We ran DFT (r2SCAN) on BaF3 (space group Pmmn) and found that its √⟨u²⟩ per Cartesian component for Ba at 298 K is 0.101 Å and its √⟨u²⟩ per Cartesian component for F at 298 K is 0.166 Å.

We ran r2SCAN+SOC on Mg2Co3Sn (space group P63/mmc) and found that its Sn orbital magnetic moment (spin quantization axis along c) is -0.006 Bohr magnetons and its tin orbital moment m_orb for S ∥ a is 0.000 Bohr magnetons.

When electrons in Sc2Mo3Si4 (space group Pnma) is calculated with r2SCAN+SOC (remark: The undoped crystal's own electrons and holes change the coefficient by 10 μV/K or more up to 10²¹ per cm³ at 300 K, up to 10²¹ at 600 K and up to 10²¹ at 900 K, and the second set's often at heavier doping and lower temperature too. Those values, of which some even have their sign reversed, hang on the overlap, and on giving electrons and holes the same relaxation time), the absolute Seebeck coefficient S(T = 300 K) at doping level N = 1e+20 cm⁻³ is -3 μV/K.

We ran r2SCAN+SOC on BaRh2Si9 (space group C2/c) (remark: The undoped crystal's own electrons and holes change the coefficient by 10 μV/K or more up to 10¹⁹ per cm³ at 300 K, up to 10²⁰ at 600 K and up to 10²⁰ at 900 K, and the second set's often at heavier doping and lower temperature too. Those values hang on the gap, and on giving electrons and holes the same relaxation time. HSE06 gives these bands a gap of 0.33 eV) and found that its thermoelectric power of the undoped crystal at 600 K with density-of-states scattering is 4 μV/K.

We ran r2SCAN+rVV10 with HSE06 band edges on an O_{Se} center in Ba2OSe (space group Pmn21) (under the most favorable growth conditions for the defect) and found that its defect formation energy of the +1 charge state for EF at the valence band edge is -0.04 eV and its defect formation energy of the 0 charge state for EF at the valence band edge is 0.39 eV.

We ran r2SCAN with HSE06 band edges on Ti on Al's site in θ-Al2O3 (space group C2/m) (site 4i at 0.34 0 0.18, in the growth that favours it most) and found that its defect formation energy of the 0 charge state for EF at the valence band edge is 0.58 eV.

When CuNb13O33 (space group C2/m) is calculated with HSE06+SOC, the thermoelectric power of the undoped crystal at 900 K with density-of-states scattering is -915 μV/K.

When Li2CaMnCl6 (space group R3) is calculated with r2SCAN+SOC, the Mn orbital magnetic moment (spin quantization axis along c) is 0.004 Bohr magnetons and the manganese orbital moment m_orb for S ∥ a is 0.004 Bohr magnetons.

When CoRhPt2 (space group P4/mmm) is calculated with r2SCAN+SOC, the Pt orbital magnetic moment (spin quantization axis along c) is 0.054 Bohr magnetons, the cobalt orbital moment m_orb for S ∥ a is 0.071 Bohr magnetons and the rhodium orbital moment m_orb for S ∥ a is 0.057 Bohr magnetons.

We ran r2SCAN+rVV10 on Rb2BiNpSe4 (space group P2/m) and found that its calculated band gap in the presence of spin-orbit coupling is 0.32 eV.

We ran r2SCAN+U on Sr2CrO4 (space group Cmce) and found that its net magnetization is 0.0 μ_B/atom.

When trigonal GeO2(10-11) on top of cubic Li2Se(110) is calculated with r2SCAN+rVV10, the ideal work of separation is 0.95 J m⁻² and the interfacial dipole is 0.68 eV.

We ran r2SCAN with HSE06 band edges on V on Ga's site in InGa2N3 (space group Cmc21) (in equilibrium with the phases into which the crystal would decompose) (remark: further charges may be stable) and found that its energy of defect formation with the Fermi level at the gap centre is -0.17 eV.

We ran DFT (r2SCAN) on Ca3Ag3Au2 (space group P-62m) and found that its Vzz at the Au nucleus is 21.6 ×10²¹ V/m², its asymmetry parameter η of the Au EFG tensor is 0.00, its magnitude of e²qQ/h at the Au site is 286 MHz and its highest zero-field quadrupole resonance frequency of the Au nuclei is 143 MHz.

We ran r2SCAN+SOC on TiNbMnFe (space group P4mm) and found that its Fe orbital magnetic moment (spin quantization axis along c) is 0.022 Bohr magnetons.

We ran hybrid DFT (HSE06) on a H_{i} center in BeZnSn2As4 (space group I-4) and found that its (+/−) charge transition level above the VBM is 0.81 eV and its (+/−) charge transition level below the CBM is 0.34 eV.